Experimentally, GaSe (hexagonal layered) has a smallest direct gap of 2.2 eV. With r2SCAN+rVV10, we obtain for gallium(II) selenide (GaSe) in C2/m a computed E_g (direct) of 1.81 eV.

Calculations on a Sr4As2O(103) slab in I4/mmm (half a plane of Sr termination above As, from the bulk band edges) with HSE06 yield an EA of 0.36 eV.

With r2SCAN+rVV10 with HSE06 band edges, we obtain for N on the Te site in In2Te2Se in Cc (site 4a at 0.15 0.28 0.9, in the growth that favours it most) (remark: further charges may be stable) an E_form at the VBM (q = 0) of 3.36 eV and an E_form at the VBM (q = -1) of 3.60 eV.

Calculations on a CsCl-type NiMn(110) slab (NiMn termination above NiMn) with r²SCAN yield a workfunction of 4.59 eV.

With r²SCAN, we obtain for the (10-10) surface plane of LaInIrO6 (lanthanum indium iridium oxide) in P-31c (In (out of InIrO2) termination above 2 O, IrO2 (out of InIrO2), 2 O, 2 La, 2 O and InIrO2) a sphere-integrated magnetisation of the outermost iridium atoms of 1.11 Bohr magnetons.

With r²SCAN, we obtain for the (001) surface of YWN3 in P21/m (ending in N over W) a mean in-plane tensile surface stress of 3.5 N/m.

With PBE0, we obtain for Ga on Hf's site in HfZrO4 in Pc (an ordered alloy) (remark: some electrons of Ga_Hf(-3) may be the host's own; the host may rearrange around Ga_Hf(-3)) an E(-/3-) - E_VBM of 5.69 eV.

Calculations on the (111) surface plane of TbOsGa3 intermetallic in Pm-3m (3 Ga termination above Ga) with r²SCAN yield a workfunction of 4.38 eV.